DFT results

With r2SCAN+rVV10, we obtain for a La2Zr2O7(110)/Ca2Ta2O7(110) junction a work of separation (WoS) of 3.10 J/m^2, a shortest nearest-neighbour distance across the interface of 1.96 angstrom and an interface dipole of -1.04 eV.